First-principles data

compound  space group  case  theory  remark  result
Ni(EtCp)2 adsorbed on Al/Ni-terminated NiAl(110)  -  -  RPBE//rev-vdW-DF2  the same calculation in rev-vdW-DF2 missed its lab check  adsorption energy (negative if bound) 0.18 eV; formation energy (against Ni(s), CH4(g) and H2(g)) 17.18 eV
non-crystalline Al2O3 with 7.2 surface OH groups per square nanometer  -  reaction [C2H5O]* + MoO2Cl2 → Cl* + [C2H5O]MoO2Cl at a full inhibitor layer of ethanol (bound by EtOH + OH* → C2H5O* + H2O; 5.4 per nm²), 1.11 nm² periodic slab, gas held at 10 Pa  transition-state theory on optB88-vdW//r2SCAN+rVV10  not checked against measurements; one patch of a glass that a learned potential made; the separated products may be too high; the slab has a lower form; with estimated vibrations  log10 of the rate constant of desorption of the gaseous product in s⁻¹ (400 °C) 13.1
titanium–ligand bond scission Ti(N(CH3)2)* → Ti* + N(CH3)2* on Si/Ti-terminated Ti5Si3(0001)  -  -  r2SCAN+rVV10//rev-vdW-DF2  the same calculation in rev-vdW-DF2 missed its lab check; run without spin, with rev-vdW-DF2's change with spin added; the program warned about an electronic state  activation barrier from the adsorbed reactant 0.71 eV
first transition state in the aqueous cleavage of the Si-O bond of Si(CH3)(OH)2-OSiH3 (a cluster model of a low-k organosilicate) by water  -  3 further explicit waters, in pure water, associative path; at this point: Si-O forms and 2 H transfers  B3LYP-D4/C-PCM  -  Si-O distance (bond to the leaving group) 1.778 Å; magnitude of the imaginary frequency 729 cm-1; Si-O distance (forming bond) 1.842 Å; angle between the forming bond and the bond to the leaving group 172 degrees
hexagonal MoP  P-6m2  suspended (0001)-oriented film, 0.48 nm in thickness,, 3 atomic layers thick, Mo-terminated top and bottom, current in the [1-100] direction at 300 K  RPBE on rescaled r2SCAN geometries  not checked against measurements  ballistic conductance per width 7.45 G₀/nm; ballistic conductance per cross-sectional area 1.20 ×10¹⁵ S/m²; ratio to the bulk's ballistic conductance per area 2.01; ratio to the bulk's conductivity (at the same constant relaxation time) 1.59
gas-phase dissociative ionization e⁻ + BH2(NEt2) → BH(NEt2) + H⁺ + 2 e⁻  -  -  r2SCAN-D4//ωB97X-D3(BJ)  not checked against measurements  thermochemical threshold energy at 0 K 17.90 eV
clean GaAs(001)-c(4×4)α  -  reaction GaCH3(g) → GaCH3* (adsorption of a growth species), 1.28 nm² cell  RPBE//r2SCAN+rVV10  not checked against measurements; a bond of the slab itself opens  adsorption energy (negative if bound) -1.48 eV
the reaction Ni(iPr-amd)2* + H* → Ni(iPr-amd)* + HiPr-amd* on Ni-terminated δ-Ni2Si(100) (axes b < a < c)  -  HiPr-amd: N,N'-diisopropylacetamidine, iPr-amd: N,N'-diisopropylacetamidinate  RPBE//rev-vdW-DF2  only an estimate, as no saddle converged  activation barrier from the separately adsorbed reactants 1.58 eV